Calculated properties

Formula  Space group  Case  Functional  Remark  Result
amorphous In-Ga-Zn-O (In:Ga:Zn = 4:2:3)  -  Ga atom (neighbours O at 1.88 and 1.90 Å; H at 1.62 Å; nearest metal Zn at 3.07 Å; 1.62 Å from the defect) with the most spin in its sphere at an O vacancy with one H 2.8 Å away (charge 0; as H on metal; the missing O was bonded to 2 In and 1 Ga; the metals nearest to the vacant site are Ga at 1.8 Å, Ga at 2.3 Å, In at 2.4 Å, Zn at 2.5 Å and In at 2.9 Å)  HSE06 on r2SCAN geometries  a learned potential made the glass; it may ionize in a larger cell; this form is never the stable one in HSE06  l = 0 component of the spin population in the atom's PAW augmentation sphere 0.130 electrons; on-site p spin magnetisation within the PAW radius 0.129 electrons; d component of the site-projected spin magnetisation (PAW sphere) 0.003 electrons
α-quartz SiO2  P3221  As on Si's site next to S on O's site, in its lowest form at each charge  HSE06  not checked against measurements  formation energy change ΔE_form at the VBM for defect charge +1 and a -1.5% hydrostatic change in cell volume 43 meV; formation energy change ΔE_form at the VBM for defect charge +1 and a +1.5% hydrostatic change in cell volume -34 meV; strain-induced shift in formation energy under -2% in-plane biaxial strain on (001), q = +1, EF = E_VBM 105 meV; strain-induced shift in formation energy under +2% in-plane biaxial strain on (001), q = +1, EF = E_VBM -68 meV; formation enthalpy change of the defect in charge state +1 with uniaxial loading along [100] to -1% strain, preferred orientation, Fermi energy at the valence-band edge 0 meV; formation enthalpy change of the defect in charge state +1 with uniaxial loading along [100] to +1% strain, preferred orientation, Fermi energy at the valence-band edge -35 meV
non-crystalline In-Ga oxide of metal composition In:Ga = 2:1  -  O atom (neighbours Ga at 1.90 Å (which has 5 O), Ga at 1.99 Å (4 O), In at 2.13 Å (6 O), In at 2.43 Å (6 O); 2.79 Å from the defect) at an O vacancy (charge +2; the missing O was bonded to 1 In and 2 Ga; nearest metals Ga at 2.3 Å, Ga at 2.4 Å, In at 2.4 Å, Ga at 3.1 Å and Ga at 3.1 Å), 1 eV broadening, energies calibrated against the measured ZnO peak  r2SCAN with a full core hole  not checked against measurements; a learned potential made the glass; the structure isn't a minimum in HSE06; includes a lasting rearrangement of the glass  O K-edge absorption intensity at the top of peak 1 of 4 (as a cross section) 0.81 Mb; O K-edge XAS peak cross-section (peak 2 of 4) 0.84 Mb; O K-edge XANES peak cross-section (peak 3 of 4) 0.89 Mb; cross section at the 4th of 4 maxima in the O K-edge XANES 0.42 Mb
monoclinic hafnium dioxide  P2_1/c, no. 14  Ba–Sr complex (Ba_Hf–Sr_Hf), charge -2, on the O site with 3 Hf at 2.04 to 2.14 Å, atom: Sr with 7 O at 2.27 to 2.88 Å, part of the defect  r2SCAN  -  net Bader charge on Sr in the ground state 1.57 e
T-phase (P42/nmc) ZrO2 (001) film with 6 layers of metal ions and vacuum on both sides  -  orientation given for a 3.6 × 3.6 × 5.2 Å bulk cell, top and bottom each with 2 × (O exchanged for 2 F) per 26 Å²  HSE06 on r2SCAN+rVV10 geometries  not checked against measurements; the bare film is only metastable; it may have no barrier to the lower form; only metastable  reaction energy relative to the bare film per O replaced by 2 F, consuming HF and releasing H2O (negative if favorable) -1.709 eV; ionisation energy minus that of the adsorbate-free film (taken from the bulk valence band edge, mean of both sides) 0.66 eV
orthorhombic-phase (100) Hf0.5Zr0.5O2 on top of a-SiO2  -  O atom (bonded to 1 Hf at 1.92 Å and 1 Zr at 1.97 Å with an angle of 118°; 2.6 Å from the defect's centre; 0.4 Å into the orthorhombic Hf0.5Zr0.5O2 from the interface) at an O vacancy (charge -2; 3.0 Å into the orthorhombic Hf0.5Zr0.5O2 from the interface) in a stack  HSE06 ΔSCF  atoms' shifts narrowly missed their lab check; one small model of the interface; the alloy is an ordered stand-in  defect-induced shift in the O 1s binding energy of the same atom -0.86 eV
amorphous In-Ga-Zn-O (In:Ga:Zn = 3:2:1)  -  O atom (bonded to 3 In and 1 Ga at 2.02 to 2.35 Å), quenched, defect-free, sample ID 5  r2SCAN with semicore states  such values missed their lab check; a learned potential made the glass; the sign means little, as η is near 1  oxygen-17 quadrupolar coupling C_Q 3.12 MHz
SiO2 on Si0.75Ge0.25(110) strained to Si  -  Si dangling bond (backed by three Si, a centre of the Pb family) near the interface, 0.9 Å into the Si0.75Ge0.25 from interface 1, total charge 0, reaction: Si• + H2S → Si-SH + H  LC-ωPBE  one path at one site in one model; the bonds that change differ from those named; the released atom ends up bonded, not free; not checked against measurements  energy at the top of the minimum-energy path relative to the unreacted neutral dangling bond and isolated H2S 1.50 eV
oxidative addition reaction CoH(PF3)3 + CH4 → CoH2(CH3)(PF3)3 in the gas phase  -  -  PBE0-D3(BJ)//ωB97X-D3(BJ)  the same calculation in ωB97M-V missed its lab check on transition metals' reaction enthalpies; the path may end in a higher isomer of the product  ΔH of reaction at 298 K 11.8 kJ/mol
Si-terminated fluorite CoSi2(111) / 7 atomic planes of N-terminated rock-salt TaN(111) / Si-terminated fluorite CoSi2(111) junction  -  stack listed bottom to top, 9:13:9 surface unit cells, maximum strain 0.4%, twist between close-packed rows of successive crystals 14° then 14°, leads aligned  r2SCAN  an idealized interface; a layer is distorted or partly rebuilt  perpendicular distance from the topmost atomic plane of TaN to the first atomic plane of the CoSi2 above 2.66 angstrom; minimum N–Si separation across the TaN/upper CoSi2 interface 2.04 angstrom; minimum N–Co separation across the TaN/upper CoSi2 interface 3.37 angstrom; minimum Ta–Si separation across the TaN/upper CoSi2 interface 2.51 angstrom
alpha-quartz germanium oxide  P3_121, no. 152  Hf–vacancy complex (Hf_Ge–V_O), charge +1, spin 1/2, about C1 symmetry, nucleus: Ge with 4 O at 1.73 to 1.75 Å, 3.19 Å from the atom with the most spin  r2SCAN on HSE06 geometries  this charge is never the stable one; the isotropic part lacks core polarization  isotropic ⁷³Ge hyperfine constant -27.6 MHz; uniaxial part (A∥ − A_iso)/2 of the Ge-73 hyperfine tensor -1.14 MHz
aqueous-phase reaction Si(OH)3-Si(SiH3)2GeH3 + F⁻ (Si–Si cleavage, SiGe cluster model)  -  explicit solvation by 3 further H2O, 1 mol dm⁻³ etchant, by an associative mechanism  ωB97M-V/C-PCM//B3LYP-D4  this method missed its lab check  ΔG of the reactant complex vs. separated reactants (25 °C) 6.0 kJ/mol; free energy of the Si–F bond-forming transition state TS1 relative to the isolated reactants at 25 °C 42.6 kJ/mol; ΔG(INT1, adduct) at 25 °C relative to separated reactants 19.5 kJ/mol; Gibbs free energy of TS2 (Si–Si bond cleavage) relative to the separated reactants at 25 °C 24.1 kJ/mol; G(INT2) − G(separated reactants) at 25 °C (bond broken, new group on the center) -16.5 kJ/mol; Gibbs free energy of TS3 (H transfer) relative to the separated reactants at 25 °C 7.8 kJ/mol